Simulation summary

## AlCu3 [Pmmn]
DFT-PBEsol results
V/N: 11.9 Å3/atom

## Sr2LaTe3, (11-20) film, about 9 Å thick ({110} on the underlying cubic axes), with Ca for the outermost Sr
DFT-PBEsol results
work function Φ: 3.12 eV

## Rb$_{2}$AgBr$_{3}$ [Pnma, orthorhombic], neutral $\mathrm{Va_{Ag}}$, 48-atom host supercell
DFT-PBEsol results
remark: doubtful: the moment doesn't fit the electron count, so bands are partly filled on this k-mesh
net spin magnetization integrated over the cell: 0.897 μB
largest local magnetic moment (spin contribution): 0.082 μB

## YRu$_{2}$Zn$_{2}$C [P4/mmm, tetragonal], $\mathrm{Cl_{C}}$, 1 of 4 replaced
r2SCAN+SOC results
density of states N(E) averaged over approximately E$_{F}$ ± 0.4 eV: 0.413 states/eV per atom

## BaLa2RuO6 [R-3], Hf substituting for La, 1 in 8
DFT (LDA) results
remark: doubtful: it includes the strain energy of another functional's geometry
energy of substitution: -0.43 eV

## SrAgVTe$_{3}$ [P2$_{1}$/m, monoclinic], (100) facet, 7.6 Å thin film
DFT (LDA) results
calculated band gap: 0.00 eV

## La6In2N [Fm-3m], (111) surface, 5.8 Å film
DFT (LDA) results
density of states N(E) averaged over approximately E$_{F}$ ± 0.2 eV: 1.485 states/eV per atom

## TaWC2, (11-20) film, about 7 Å thick, with Nb for the outermost Ta
DFT-r2SCAN results
calculated band gap: 0.00 eV

## AuRhO$_{2}$ [P6$_{3}$/mmc, hexagonal], (10-10) facet, 10.6 Å thin film
DFT-r2SCAN results
conduction band minimum below the vacuum level: 4.84 eV

## CaNi$_{2}$Cu$_{4}$ [I4/mmm, tetragonal], (100) facet, 9.3 Å thin film
vdW-DF-cx results
remark: doubtful: it includes the strain energy of another functional's geometry
surface energy γ: 1.84 J/m²

## InGa$_{2}$P$_{2}$Sb [Imm2, orthorhombic], (010) facet, 8.2 Å thin film
DFT-HSE06 results
mean nearest-neighbour distance: 2.451 Å
film thickness measured between the outermost atomic centers: 6.850 Å
closest atom–atom distance: 2.342 Å

## FeRuPd$_{2}$Ni$_{4}$B$_{4}$ [Amm2, orthorhombic]
DFT-PBEsol results
formation enthalpy: -0.15 eV atom⁻¹

## CaAu$_{2}$Al [R-3m, rhombohedral], (11-20) facet, 8.9 Å thin film
DFT-r2SCAN results
mean nearest-neighbour distance: 2.721 Å
film thickness measured between the outermost atomic centers: 6.690 Å
closest atom–atom distance: 2.582 Å

## TaW$_{2}$S$_{4}$Se$_{2}$ [Cm, monoclinic]
r2SCAN+D3(BJ) results
mean interlayer spacing ⟨d⟩: 6.220 Å

## Pt$_{2}$SSe$_{2}$Te [Cm, monoclinic], $\mathrm{I_{S}}$ (site 1 of 2), 1 of 6 replaced
PET-MAD-S 1.6 (machine-learned potential) results
remark: doubtful: it includes the strain energy of another functional's geometry
energy of substitution: 0.52 eV

## PdPtSb$_{2}$ [P-3m1, trigonal], (10-10) facet, 14.3 Å thin film
DFT-r2SCAN results
mean nearest-neighbour distance: 2.683 Å
film thickness measured between the outermost atomic centers: 12.81 Å
closest atom–atom distance: 2.663 Å

## SrMg2O3 [Immm], (010) surface, 4.1 Å film
DFT-HSE06 results
valence band maximum below the vacuum level: 5.83 eV

## AgCu$_{2}$Al [Pmmn, orthorhombic], (100) facet, 12.9 Å thin film
DFT-HSE06 results
density of states N(E) averaged over approximately E$_{F}$ ± 0.2 eV: 0.311 states/eV per atom

## NaCl-type DySe, (001) facet, 11.5 Å thin film
DFT-PBEsol results
density of states N(E) averaged over approximately E$_{F}$ ± 0.2 eV: 3.649 states/eV per atom
degree of spin polarisation around E$_{F}$: -92.84 %
largest local magnetic moment (spin contribution): 4.480 μB

## AlCl3 [R-3, rhombohedral], isolated sheet, 2 layers
HSE06+D3 results
calculated band gap: 7.06 eV

## Pd$_{2}$Ag$_{7}$ [P-31m, trigonal], (10-10) facet, 12.8 Å thin film
r2SCAN+SOC results
work function Φ: 4.37 eV

## SrAu$_{2}$SiSe$_{4}$ [I222, orthorhombic], (010) facet, 11.6 Å thin film
DFT-HSE06 results
valence band maximum below the vacuum level: 5.84 eV

## Ti$_{2}$SiAsTe$_{2}$ [P-4m2, tetragonal], ultrathin sheet, 1L nanosheet
r2SCAN+D3(BJ) results
density of states N(E) averaged over approximately E$_{F}$ ± 0.2 eV: 0.323 states/eV per atom

## paraelectric SnPS$_{3}$, $\mathrm{Se_{P}}$, 1 of 8 replaced
DFT-r2SCAN results
remark: doubtful: the cells may differ in a second way, such as a distortion that only some of them made, so their differences needn't come from the stated change
cell parameter a: 6.675 Å
lattice constant b: 7.665 Å
c lattice constant: 11.83 Å
per-atom volume change ΔV/V$_{0}$: 4.522 %